monoclinic K2NaGa3Te6 in C2/m, no. 12 was studied in OFR2, where its density of states within about 0.4 eV of the Fermi level equals 0.313 states/eV per atom.
A neutral Nb_{i} center in trigonal Nb10Sn7 in P-31m, no. 162 (calculated in a cell of 34 atoms) was studied in GGA-PBEsol, where its density of states within about 0.4 eV of the Fermi level equals 0.644 states/eV per atom.
The (11-20) surface of CdHgTe2 in P3m1 (11.5 Å film) was studied in HSE03, where its electron affinity equals 4.05 eV.
Within AM05, a neutral N_{i} center in cubic Ca3NTe in Pm-3m, no. 221 (supercell size: 40 atoms, reference: pure elements) (remark: doubtful: it includes the strain energy of another functional's geometry) is found to have a formation energy of -1.22 eV.
A Se_{P} center (site 1 of 8) in rhombohedral Ga3Al3B2P8 in R3m, no. 160 (substitution level 1/24) was studied in r²SCAN, where its substitution energy equals 0.50 eV.
Within HSE, a neutral Hf_{Nb} center in triclinic HfTa4Nb2C7 in P-1, no. 2 (supercell size: 28 atoms, reference: pure elements) (remark: doubtful: it includes the strain energy of another functional's geometry) is found to have a formation energy of -0.87 eV.
Within GGA-PBEsol, tetragonal BaCuO2 in P4/mmm, no. 123 is found to have a density of states within about 0.4 eV of the Fermi level of 0.311 states/eV per atom, a shear modulus (Hill average) of 60.99 GPa, a Young's modulus (Hill average) of 155.0 GPa, an elastic constant C11 of 210.1 GPa, an elastic constant C12 of 101.6 GPa and an elastic constant C13 of 57.95 GPa.
Within HSE, the (10-10) facet of hexagonal Mg2FeGa3 in P6_3/mmc, no. 194 (13.5 Å thick film) (remark: doubtful) is found to have a work function of 3.74 eV.
tetragonal SrCa3Ag8Al8 in I4mm, no. 107 was studied in GGA-PBEsol, where its density of states within about 0.4 eV of the Fermi level equals 0.497 states/eV per atom and its energy of mixing from SrAg2Al2 and CaAg2Al2 in the P4/nmm structure equals 0.648 meV/atom.
Within GGA-PBEsol, cubic Y2MnSe4 in Fd-3m, no. 227 is found to have a largest spin moment on one atom of 4.228 μB.
Within rev-vdW-DF2, a nanosheet of orthorhombic ZrSnTe4 in Cmc2_1, no. 36 (thickness of 2 layers) is found to have an ionization potential of 4.72 eV.
Within HSE, monoclinic Ga4As3Sb in Pm, no. 6 is found to have a lattice constant a of 6.728 Å, a lattice constant b of 4.082 Å, a lattice constant c of 7.075 Å, a density of 5.345 g/cm³, a mean distance to the nearest neighbour of 2.478 Å and a mean distance from Ga to its 4 nearest neighbours of 2.509 Å.